Computed values

fluorinated (-111) facet of m-HfO₂ carrying 18.3 F per square nanometre, ligand transfer F* + AlCl(CH3)2 → Cl* + AlF(CH3)2, which hands Cl to a top Hf atom (originally bonded to 5 F and 3 O; already with 1 Cl in place of as many F), 1.31 nm² cell | r2SCAN+rVV10 (remark: not checked against measurements; the ligand ends on another atom; the starting surface has a lower form; the surface is metastable, as it has a lower form) | energy of the separated products relative to the separated reactants 0.10 eV | reaction energy of the product desorption step 0.97 eV
reaction RhF* + H* → Rh* + HF* on Si-terminated MnP-type RhSi(011) (axes b < a < c) | r2SCAN+rVV10//rev-vdW-DF2 (remark: this method puts whole depositions too far uphill; a bond is so stretched that an adsorbate may be little more than its pieces) | reaction energy with each species adsorbed separately 0.98 eV